Computed values

Sr-Ca-Co-Al compound SrCaCoAl (Cm) by WC → electronic density of states near the Fermi level (within about 0.4 eV) 0.871 states/eV per atom
sodium telluride NaTe (P63/mmc) by TASK → electronic density of states near the Fermi level (within about 0.4 eV) 0.410 states/eV per atom